First-principles data

Calculations on In2Mg6Sr [P4/mmm] with MACE-MPA-0 (machine-learned potential) yield a B_0 of 34 GPa. With HSE06, we obtain for ZrCo2Ge2 [Fmmm] a B_0 of 183 GPa.